{"compound": "Ni2PdF8", "space_group": "C2/m", "method": "r2SCAN+U shifted to the HSE06 gap", "index of refraction at 589 nm for light polarized 7° from the c-axis": 1.82, "index of refraction for b-polarized light (589 nm)": 2.04, "n (λ = 589 nm, E nearly ⊥ bc)": 2.07}
{"compound": "Si", "space_group": "Ia-3", "method": "r²SCAN", "stiffness matrix element C11 [GPa]": 192, "stiffness matrix element C12 [GPa]": 41.9, "stiffness matrix element C44 [GPa]": 73.5}
{"compound": "LaNiRhGa2", "space_group": "P4/nmm", "method": "r²SCAN", "volume-normalised absorption cross-section of a small spherical particle in water over 400–700 nm [μm²/μm³]": 18, "volume-normalised absorption cross-section of a small spherical particle in water over 700–1350 nm [μm²/μm³]": 5.2}
{"compound": "V12AlSn3", "space_group": "Pmmm", "method": "r²SCAN", "mean Bader effective charge QB of V [e]": 0.35, "mean Bader effective charge QB of Al [e]": -0.37, "mean Bader effective charge QB of Sn [e]": -1.28}
{"compound": "SmNbO4", "space_group": "C2/c", "method": "r²SCAN", "m*_DOS (electrons) [m_0]": 2.5, "Nc at 300 K [cm^-3]": 9.7e+19, "spacing of the two lowest CBs [eV]": 0.03, "hole effective mass mp* [m_0]": 2.1, "density of states effective mass of holes [m_0]": 2.7, "Nv at 300 K [cm^-3]": 1.1e+20}
{"compound": "Sr2RuPt3Ge4", "space_group": "P-4m2", "method": "r²SCAN", "DOS at EF [per eV per atom]": 0.40}
{"compound": "AgAlTeSe", "space_group": "Cc", "method": "GW (G0W0@r2SCAN)", "calculated band gap Eg [eV]": 2.40}
{"compound": "Mn2Au", "space_group": "I4/mmm", "method": "r²SCAN", "DOS at EF [per eV per atom]": 0.24}